First-principles data

DFT (r2SCAN) gives monoclinic ordered TiMo₀.₅W₀.₅CN in Pm, No. 6 (remark: doubtful: it includes the strain energy of another functional's geometry) a mixing energy relative to TiWCN and TiMoCN in the P3m1 structure of -0.591 meV per atom.